First-principles data

Q: What does r²SCAN+rVV10 give for P42/nmc tetragonal Hf0.5Zr0.5O2, Ba on 6.25% of cation sites, compensating O vacancies on 3.12% of O sites (0% biaxial strain relative to the polar phase's (111) plane, lowest-energy orientation for this phase, one Hf15Zr15Ba2O62 SQS cell) (remark: not checked against measurements; the tetragonal cell is distorted, and is tetragonal only on average)?
A: The mean optical dielectric constant is 4.83.